Simulation summary

PBE0-D3(BJ) gives the gas-phase reaction W(vinyl)F5 → WF5 + vinyl a W-C bond distance to the departing ligand in the reactant complex of 2.091 Å, a summed Wiberg-Mayer bond order to the departing ligand of 0.89, a relaxed force constant of the bond that breaks of 253 N/m, a Bader charge of the leaving ligand in the reactant of -0.24 e and an electronic dissociation energy with fragments kept at their geometries in the reactant of 333 kJ/mol.